Simulation summary

DFT-PBE gives zirconium mononitride (ZrN) (P63/mmc, #194) a single-crystal elastic constant C33 of 513.0 GPa, a single-crystal elastic constant C44 of 106.0 GPa, a Poisson's ratio (Voigt–Reuss–Hill average) of 0.256, a longitudinal sound velocity v_l (polycrystalline) of 7.785 km/s, a transverse sound velocity v_t of the polycrystalline aggregate of 4.459 km/s and a Debye temperature from elastic constants of 642.0 K. When ZrN (Fm-3m) is measured, the Poisson's ratio is 0.25 and the Debye temperature is 515 K (calorimetric).